Calculated properties

## MoTi₃Si₄ (Pmmm), neutral molybdenum antisite on the titanium site (site 3 of 3), under -1.5% of biaxial strain in the (010) plane (on the ordered crystal's own axes), 32-atom cell, from the pure elements
optB86b-vdW results
remark: doubtful: it includes the strain energy of another functional's geometry
formation energy: 1.31 eV

## HgCd₃Cl₅Br₃ (Cm)
MACE-MPA-0+D3(BJ) (machine-learned potential) results
shear modulus (Hill average): 7.33 GPa
Young's modulus (Hill average): 19.02 GPa

## hafnon (HfSiO₄), indium-for-hafnium substitution, 1 in 6
DFT (PBE) results
lattice constant a: 6.647 Å
lattice constant c: 6.034 Å
mean distance from the doped site to its 8 nearest neighbours: 2.280 Å
change in volume per atom: 1.250 %

## MoTi₃N₂ (Imm2), (100) surface plane, 4.1 Å film
SevenNet-l3i5 (machine-learned potential) results
surface energy: 1.64 J/m²

## Hf2Se3S3 (Pm), sheet, 2 layers
PBE+D3(BJ) results
remark: doubtful
ionization energy: 5.62 eV

## GaAl₇ (Fm-3m)
r2SCAN meta-GGA results
volume: 16.0 Å³ per atom

## WSSe (P-3m1), ultrathin sheet, 1 layer
SCAN results
remark: doubtful
ionization energy: 5.23 eV

## AlLuO₃ (R32), phosphorus-for-oxygen substitution (next to 2 Al and 2 Lu), 16.7% P
DFT-LDA results
net spin moment of the cell: 1 μB
largest spin moment on one atom: 0.322 μB